ScBiO4 [Cmmm], -0.5% biaxial strain in the (010) plane by HSE06 → longest distance from O to its first shell of neighbours 2.145 Å, strain normal to the (010) plane 0.219 %
beta-V2O5 [P21/m], +2% uniaxial strain along [010] by r²SCAN+D3(BJ) → longest distance from O to its first shell of neighbours 1.897 Å, mean transverse strain -0.943 %
TiWO5 (titanium tungsten oxide) [Pmc2_1], uniaxial strain ε = +0.75% along [100] by PBEsol → longest distance from O to its first shell of neighbours 1.883 Å, mean transverse strain -0.192 %
Cd4Hf3SnO12 (cadmium hafnium tin oxide) [P-1] by r2SCAN → longest distance from O to its first shell of neighbours 2.410 Å
CH3N3O2S [P-1], P = 1.5 GPa by r²SCAN+D3(BJ) → longest distance from O to its first shell of neighbours 1.438 Å, change in volume -8.232 %
Li2Na2O2S2Ti [C2/m], P = 12 GPa by r2SCAN → longest distance from O to its first shell of neighbours 2.044 Å, change in volume -13.73 %
BaCa3O4 [Cmmm], at 1.5 GPa by HSE06 → longest distance from O to its first shell of neighbours 2.601 Å, change in volume -1.451 %
wolframite NiO4W, under biaxial strain of -2% in the (010) plane by r2SCAN → longest distance from O to its first shell of neighbours 2.118 Å, strain normal to the (010) plane 1.949 %
C6H14F2N2O10Sn2 [P-1], P = 2 GPa by r²SCAN+rVV10 → longest distance from O to its first shell of neighbours 1.272 Å, change in volume -6.473 %
ZnCuMo2O8 (zinc copper molybdenum oxide) [P-1], P = 16 GPa by r2SCAN → longest distance from O to its first shell of neighbours 2.141 Å, change in volume -13.20 %
N2OZr2 [C2/m], under biaxial strain of +2% in the (100) plane by r2SCAN → longest distance from O to its first shell of neighbours 2.449 Å, strain normal to the (100) plane -2.285 %
K2TaNbO6 (potassium tantalum niobium oxide) [Cm], +2% strain along [001], no Poisson relaxation by r2SCAN (remark: doubtful: two programs disagree under PBEsol) → longest distance from O to its first shell of neighbours 2.210 Å
C6H11Cl3O2 [P2_1/c], P = 2 GPa by HSE06+D3 → longest distance from O to its first shell of neighbours 0.992 Å, change in volume -11.36 %
CH3N3O2Se [P-1], P = 4 GPa by r²SCAN+D3(BJ) → longest distance from O to its first shell of neighbours 1.610 Å, change in volume -14.27 %
MnO4Se [Cmcm] by r2SCAN → longest distance from O to its first shell of neighbours 1.680 Å
Fe2O7P2 [C2/m], uniaxial strain ε = -0.5% along [010] by HSE06 → longest distance from O to its first shell of neighbours 1.558 Å, mean transverse strain 0.119 %
As2BaO8V [C2/m], P = 10 GPa by r2SCAN → longest distance from O to its first shell of neighbours 1.919 Å, change in volume -13.36 %
CH6N4O4 [P2_1/c], P = 4 GPa by HSE06+D3 → longest distance from O to its first shell of neighbours 1.253 Å, change in volume -12.20 %
C4H10N2O4 [Pccn], -1% biaxial strain in the (010) plane by r²SCAN+D3(BJ) → longest distance from O to its first shell of neighbours 1.267 Å, strain normal to the (010) plane 0.676 %
ScNbO4 (scandium niobium oxide) [Cmmm], uniaxial strain ε = -0.8% along [100] by PBEsol → longest distance from O to its first shell of neighbours 2.139 Å, mean transverse strain 0.124 %
LaY2O4 (lanthanum yttrium oxide) [Cmcm], under biaxial strain of +0.75% in the (001) plane by r2SCAN → longest distance from O to its first shell of neighbours 2.589 Å, strain normal to the (001) plane -0.642 %
BaPbHf2O6 [Pmm2] by PBEsol → longest distance from O to its first shell of neighbours 2.131 Å
C4H6N4O3S2 [P-1], P = 2 GPa by r²SCAN+D3(BJ) → longest distance from O to its first shell of neighbours 1.436 Å, change in volume -9.254 %
Bi2WO6 (bismuth tungsten oxide) [Aea2] by HSE06 → longest distance from O to its first shell of neighbours 2.782 Å